thermal ALD of Mo on Mo(321) from Mo(CO)6, then O2, doses: 10 Pa for 2 s then 100 Pa for 10 s, with 5 s purges by a mean-field microkinetic model on RPBE//rev-vdW-DF2 (worse than guessing on published processes) (remark: this model missed its lab check; every site acts as a step edge in the model; the model has no sink for the precursor's carbon, so any that stays limits growth; saturation is unsure, as dense layers rebuild the surface; unlimited, CVD-like growth from an endless supply of gas, with solid Mo2C favoured) => net per-cycle Mo growth at 400 °C 15000 atoms/nm²
thermal ALD of MoSi2 on Si-terminated tetragonal MoSi2(112) from Mo(C6H6)2, then SiCl4, then H2, doses: 10 Pa for 2 s then 100 Pa for 10 s then 100 Pa for 10 s, with 5 s purges by a mean-field microkinetic model on optB88-vdW//rev-vdW-DF2 (worse than guessing on published processes) (remark: this model missed its lab check; the model has no sink for the precursor's carbon, so any that stays limits growth; no growth of MoSi2, with solid SiC favoured; that may be false, as this functional puts deposition too far uphill) => net per-cycle Mo growth at 300 °C 0.00 atoms/nm², net per-cycle Si growth at 300 °C 0.00 atoms/nm²